When neutral v_{S} in a sheet of WS2 (tungsten disulphide) (36-atom cell) is calculated with HSE06 hybrid DFT, the ionization potential is 6.15 eV.
When neutral v_{Nb} in β-niobium subnitride (27-atom cell, N-rich) is calculated with DFT (PBEsol), the ΔEf is 1.59 eV.
When Al_{Ge} (site 3 of 5) in ordered Si0.5Ge2.5N4 in Pm (1 in 10) is calculated with DFT (PBEsol), the unit-cell parameter a is 7.971 Å, the cell parameter along the b axis is 3.047 Å, the lattice constant c is 7.999 Å, the ⟨dNN⟩ (dopant site, 4-fold coordination) is 1.842 Å and the atomic volume change ΔΩ/Ω0 is 0.335 %.
We ran HSEsol on the (11-20) surface plane of ordered InP0.4As0.2Sb0.4 in R3m (8.7 Å film) and found that its ionization potential is 5.24 eV.
We ran vdW-DF-cx on ω-zirconium in P6/mmm (remark: doubtful) and found that its average Fermi velocity is 3.013 10⁵ m/s.
We ran revPBE+D3(BJ) on the (0 0 1) surface plane of LiAlO2 (lithium metaaluminate) in P41212 (6.3 Å film) (remark: doubtful: it includes the strain energy of another functional's geometry) and found that its γ_surf is 2.19 J m⁻².
We ran DFT-LDA on Pb substituting for Ta in TaNb2C3 in Immm (under +2% of biaxial strain in the (001) plane ({110} on the underlying cubic axes), 1 in 5) and found that its unit-cell parameter a is 3.190 Å, its cell parameter along the b axis is 4.510 Å, its lattice constant c is 9.389 Å, its ⟨dNN⟩ (dopant site, 6-fold coordination) is 2.340 Å and its atomic volume change ΔΩ/Ω0 is 1.231 %.
We ran DFT (PBEsol) on Bi_{Ni} in Ni4O8SiTi in F-43m (1 in 8) and found that its total magnetic moment per cell is 13 Bohr magnetons and its maximum site-projected spin moment is 1.505 Bohr magnetons.